DFT results

Crystal & Space group & Theory & Result \\
\hline
Ni2GeF8 & C2/m & r²SCAN+U and HSE06 & ε_∞ 2.33; ionic dielectric constant 3.21; refractive index n 1.53; optical anisotropy Δn 0.012; below-bandgap Fresnel reflectance 0.044; electronic polarizability α_e 9.00 Å³ per formula unit \\
Ta(NH3)3F5 & P2_1/c & HSE06 hybrid DFT & ε_∞ 2.40; refractive index n 1.55; optical anisotropy Δn 0.032; below-bandgap Fresnel reflectance 0.047; electronic polarizability α_e 11.1 Å³ per formula unit \\
barium uranium oxide Ba2U2O7 & Imma & HSE06 hybrid DFT & ε_∞ 3.95; refractive index n 1.99; optical anisotropy Δn 0.008; below-bandgap Fresnel reflectance 0.109; electronic polarizability α_e 22.6 Å³ per formula unit \\
Zn2NI & Pnma & HSE06 hybrid DFT & ε_∞ 5.57; refractive index n 2.36; optical anisotropy Δn 0.074; below-bandgap Fresnel reflectance 0.164; electronic polarizability α_e 11.4 Å³ per formula unit \\